First-principles data

With DFT (PBEsol), we obtain for monoclinic SnPb5S2Se4 (#12) a bulk modulus B0 of 56 GPa.
Calculations on cubic Hf3PbO8 (#215) with HSE06 hybrid DFT yield a calculated direct gap Eg,dir of 3.867 eV.